PET-OMat-S (machine-learned potential) run on ordered Ge0.5Si0.5O2(110) slab [#20], 5.1 Å film finished: specific surface energy = 0.6 J/m^2
LDA run on ordered Ga0.5Al0.5As [#156], Ti_Ga (site 3 of 3), 1 in 9 (remark: doubtful) finished: total spin moment ms of the cell = 1 Bohr magnetons
PBE+D3 run on BeSnP2 (beryllium tin phosphide), slab model of the (110) surface, about 10 Å thick (on the ordered crystal's own axes), with As for the outermost P finished: calculated lowest direct band-gap energy E_dir = 0.477 eV
r2SCAN run on elemental silicon (Si) [#141], under +1% of biaxial strain in the (001) plane finished: calculated largest eigenvalue gap in the neighborhood of the Fermi level = 0.665 eV, calculated HOMO-LUMO gap = 0.665 eV [measured: unstrained Si (Fd-3m): band gap = 1.17 eV (0 K)]